(101) face of alpha-cristobalite SiO$_{2}$ carrying 4.9 hydroxyls per square nanometre as single silanols, C atom (bonded to 2 H, C and In; one of 3 alike) of intact adsorbed InEt3, coverage 0.61 per nm² | r2SCAN+rVV10 | C-H bond distance 1.09 Å | d(C–C) 1.53 Å | C-In bond distance 2.19 Å | Δz above the uppermost heavy atom of the adsorbate-free surface 2.9 Å
fluorinated α-Al$_{2}$O$_{3}$(0001) with 10.2 F/nm², ligand transfer F* + SiCl4 → Cl* + SiFCl3, which hands Cl to a top Al atom (originally bonded to 2 O and 2 F), 1.37 nm² cell | HSE06-D3(BJ)//r2SCAN+rVV10 (remark: r2SCAN+rVV10 missed its lab check on barriers; the starting site has a lower form) | activation energy from the adsorbed state 0.49 eV | transition state energy with respect to the separated reactants 0.08 eV | transition-state energy relative to the adsorbed products 0.97 eV | overall energy barrier, desorption included (largest energy rise from any state to any later state) 0.54 eV
selenium–tellurium neutral-atom pair in isolation, lowest electronic state found | scalar-relativistic r2SCAN | HOMO eigenvalue at an interatomic distance of 1.3 Å -3.84 eV | HOMO eigenvalue at an interatomic distance of 1.4 Å -3.98 eV | HOMO eigenvalue at an interatomic distance of 1.5 Å -4.14 eV | HOMO eigenvalue at an interatomic distance of 1.6 Å -4.32 eV | HOMO eigenvalue at an interatomic distance of 1.8 Å -4.72 eV | HOMO eigenvalue at an interatomic distance of 2 Å -5.13 eV
gas-phase reaction LaCl2Br → LaCl2 + Br | r2SCAN-D4//PBE0-D3(BJ) (remark: not checked against measurements) | BDE_298 454.7 kJ/mol